Calculated properties

[PBE0-D3(BJ)] gas-phase reaction HfCpCl3 → HfCpCl2 + Cl (remark: not checked against measurements): ΔS_rxn at 298 K and 1 bar = 135 J/(mol K)
[ωB97X-D3(BJ)] gas-phase reaction of YCl3 with Al(N(CH3)2)3 giving Y(N(CH3)2)Cl2 and Al(N(CH3)2)2Cl by ligand exchange: Δ_rS(298 K, 1 bar) = 25.2 J/(mol K), zero-point energy correction to the reaction enthalpy = -0.9 kJ/mol
[ωB97X-D3(BJ)] exchange reaction MoHCl3(g) + AlH3(g) → MoH2Cl2(g) + AlH2Cl(g): Δ_rS(298 K, 1 bar) = 20.2 J/(mol K), zero-point energy correction to the reaction enthalpy = 1.5 kJ/mol
[ωB97X-D3(BJ)] gas-phase reaction Hf(N(CH3)2)4 + SiH3NHSiH3 → Hf(N(SiH3)2)(N(CH3)2)3 + HN(CH3)2, second reactant: a molecular model of an imide bridge; surface modeled: silicon nitride: Δ_rS(298 K, 1 bar) = -12.3 J/(mol K)
[ωB97X-D3(BJ)] homogeneous gas-phase protolytic reaction between TaClI4 and HCl producing TaCl2I3 and HI: Δ_rS(298 K, 1 bar) = -0.2 J/(mol K), zero-point energy correction to the reaction enthalpy = -1.9 kJ/mol
[ωB97X-D3(BJ)] homogeneous gas-phase protolytic reaction between SiCl(CH3)3 and HBr producing SiBrCl(CH3)2 and CH4: Δ_rS(298 K, 1 bar) = 2.0 J/(mol K), zero-point energy correction to the reaction enthalpy = 8.4 kJ/mol
[ωB97X-D3(BJ)] homogeneous gas-phase protolytic reaction between GeCl4 and HBr producing GeBrCl3 and HCl: Δ_rS(298 K, 1 bar) = 10.4 J/(mol K), zero-point energy correction to the reaction enthalpy = 0.6 kJ/mol
[ωB97X-D3(BJ)] Si(CH3)3(N(CH3)2)(g) + CH3CH2OH(g) → Si(CH3)3(OCH2CH3)(g) + HN(CH3)2(g): Δ_rS(298 K, 1 bar) = 0.6 J/(mol K), zero-point energy correction to the reaction enthalpy = 2.2 kJ/mol